| Formula | Theory | Remark | Dissociation energy at 0 K [eV] |
|---|---|---|---|
| gas-phase dissociation Hf(NH2)2(NMe2)2⁺ → Hf(NH2)2(NMe2)⁺ + NMe2 | ωB97M-V//ωB97X-D3(BJ) | not checked against measurements | 2.56 |